Q: What does rSCAN give for B20 RuSi(001) surface (4.7 Å slab) (remark: doubtful: it includes the strain energy of another functional's geometry)?
A: The surface formation energy is 2.13 J/m².

Q: What does DFT (PBEsol) give for neutral v<sub>Te</sub> in LiSbTe<sub>2</sub> (P-3m1, trigonal) (36 atoms per supercell)?
A: The mean radial displacement of the defect's first coordination shell (positive outward) is -0.039 angstrom and the largest displacement of a host atom is 0.255 angstrom.